First-principles data

Li5Pd2Ga (P-4m2) by DFT-PBEsol => atomic volume 14.0 Å³/atom
SrPdP (P63/mmc) by r²SCAN+rVV10, for the best-conducting or the mean polarisation => energy ħω_pl of the lowest plasma resonance (highest-conductivity or mean polarisation) 3.49 eV
Ba₂GaTaO₆ (#225) by DD-r²SCANH with spin-orbit coupling => calculated bandgap energy 6.28 eV
LiGaH₄ (#63) by the Bethe-Salpeter equation (on r²SCAN's bands) => BSE-calculated electron–hole binding energy of the lowest-lying spin-singlet exciton 0.988 eV, E(first bright exciton) − E(S1) 0.000 meV, total oscillator strength per unit volume of the lowest-energy bright exciton 5.28 per nm³, oscillator strength f of the lowest-energy bright exciton, maximized over light polarization 15.8 per nm³, exciton singlet–triplet splitting 597.4 meV
Sn4Se3I2 (P-3m1) by r²SCAN+rVV10, averaged at 300 K => ⟨mh*⟩ 0.12 m_0
Li₄Sr₃Sb₄ (#71) by DFT (r2SCAN) => net spin moment 0.00 μB/atom
BaTl₄Pb₄ (#139) by r²SCAN+rVV10 => energy width of the hyperbolic regime 0.00 eV, chroma C* 1, lightness in CIE L*a*b* colour space 88, color coordinate a* 0.00, CIELAB b* -1, lowest of the three principal plasma energies 3.60 eV
LaMgSnH (#187) by DFT (r2SCAN) => ΔHf -0.68 eV atom⁻¹